Calculated properties

When V2CrGa2 (space group C2/m) is calculated with r²SCAN, the partial DOS of V 3d states at EF per eV and V atom is 0.56, the partial DOS of Cr 3d states at EF per eV and Cr atom is 0.52, the partial DOS of Ga 4s states at EF per eV and Ga atom is 0.019 and the partial DOS of Ga 4p states at EF per eV and Ga atom is 0.13.

When PaPuSe4 (space group P4/mmm) is calculated with HSE06, the calculated Eg is 0.8 eV.

When LaBa2NaF8 (space group I-4m2) is calculated with r²SCAN, the 5p-projected electron count per Ba site in the occupied bands is 5.9, the occupied Ba 5p band centre relative to the VBM is -8.04 eV, the 5d-projected electron count per La site in the occupied bands is 0.9, the occupied La 5d band centre relative to the VBM is -1.53 eV, the 4f-projected electron count per La site in the occupied bands is 0.2 and the occupied La 4f band centre relative to the VBM is -0.70 eV.

When NbZnF6 (space group P-1) is calculated with r²SCAN, the electron effective mass m* is 8.00 m0.

We ran r²SCAN on AgZn (space group Cm) and found that its shortest Zn–Zn bond length is 2.67 angstrom and its shortest Ag–Zn bond length is 2.69 angstrom.

When Sn2Pt2TaSc (space group Pmn21) is calculated with r²SCAN, the cell volume per atom is 21 Å3/atom.

We ran r²SCAN on RhLaBa2O6 (space group C2/m) and found that its 4d-projected electron count per Rh site in the occupied bands is 6.6, its DOS-weighted average of E − EF over occupied Rh 4d states is -4.32 eV, its 2p-projected electron count per O site in the occupied bands is 4.9 and its DOS-weighted average of E − EF over occupied O 2p states is -2.66 eV.

When Pd3MgCa2As4 (space group P-4m2) is calculated with r²SCAN, the wavelength of the reflectance dip is 480 nm and the dip reflectance is 28 %.

When Zn5PdSc6 (space group Cmmm) is calculated with r²SCAN, the unscreened plasma frequency is 3.61 eV, the rms electron group velocity at EF is 3.72 ×10⁵ m/s, the ρ0λ product is 14.7 ×10⁻¹⁶ Ω m², the minimum unscreened plasma frequency is 2.97 eV, the highest plasma frequency ωp in any direction is 4.21 eV and the product of resistivity and electron mean free path along the most favourable axis is 11.0 ×10⁻¹⁶ Ω m².

We ran r²SCAN on Rh3NiNb2 (space group Cmmm) and found that its cell volume per atom is 14 Å3/atom.

We ran r²SCAN on Ag5SiO4 (space group Pnnm) and found that its electron mass parallel to the c-axis is 0.57 m0, its electron effective mass along [100] is 0.62 m0 and its effective electron mass in the b direction is 0.75 m0.

When Ag2Pt15La2 (space group R-3m) is calculated with r²SCAN, the ρλ along the worst axis is 17.6 ×10⁻¹⁶ Ω m².

When Zn3RhY2 (space group Cm) is calculated with r²SCAN, the width of the hyperbolic frequency range is 0.00 eV and the mean imaginary part of the interband dielectric function from 800 to 2500 nm is 49.

When C2H8N10O4 (space group P21/c) is calculated with r²SCAN+rVV10, the shortest H–O bond length is 1.01 angstrom, the shortest H–N bond length is 1.03 angstrom, the shortest N–N bond length is 1.31 angstrom, the shortest O–N bond length is 1.31 angstrom and the shortest C–N bond length is 1.33 angstrom.

When Pt9Pd2Sb (space group P4/mmm) is calculated with r²SCAN, the 11 component of the elastic stiffness tensor in Voigt notation is 280 GPa, the 12 component of the elastic stiffness tensor in Voigt notation is 207 GPa, the 13 component of the elastic stiffness tensor in Voigt notation is 216 GPa, the 33 component of the elastic stiffness tensor in Voigt notation is 271 GPa, the 44 component of the elastic stiffness tensor in Voigt notation is 61.8 GPa and the 66 component of the elastic stiffness tensor in Voigt notation is 48.3 GPa.

When IrLaSi2 (space group Cmcm) is calculated with r²SCAN, the 5d-projected electron count per La site in the occupied bands is 2.2, the DOS-weighted average of E − EF over occupied La 5d states is -2.71 eV, the 4f-projected electron count per La site in the occupied bands is 0.2, the DOS-weighted average of E − EF over occupied La 4f states is -1.94 eV, the 5d-projected electron count per Ir site in the occupied bands is 8.1 and the DOS-weighted average of E − EF over occupied Ir 5d states is -3.19 eV.